DFT results

Q: What does LAK on r2SCAN geometries give for an In atom (bonded to 5 O; 3.69 Å from the defect) at interstitial H (charge +1; as a hydroxyl; nearest metals In at 2.6 Å, In at 2.6 Å, Zn at 2.8 Å, Ga at 3.0 Å and Ga at 3.0 Å) in amorphous InGaZnO4 of low density (5.53 g/cm³) (remark: such values missed their lab check, which had only other elements; a learned potential made the glass; the sign means little, as η is near 1)?
A: The nuclear quadrupole interaction constant C_Q(¹¹⁵In) is -253 MHz.

Q: What does LAK on r2SCAN geometries give for an In atom (bonded to 6 O; 2.58 Å from the defect) at an O vacancy (charge +2; the missing O was bonded to 1 In, 1 Ga and 2 Zn; nearest metals Zn at 2.0 Å, Zn at 2.3 Å, In at 2.6 Å, Ga at 2.9 Å and Ga at 3.2 Å) in amorphous In-Ga-Zn-O (In:Ga:Zn = 5:1:3) (remark: such values missed their lab check, which had only other elements; a learned potential made the glass; includes a lasting rearrangement of the glass)?
A: The nuclear quadrupole interaction constant C_Q(¹¹⁵In) is 204 MHz.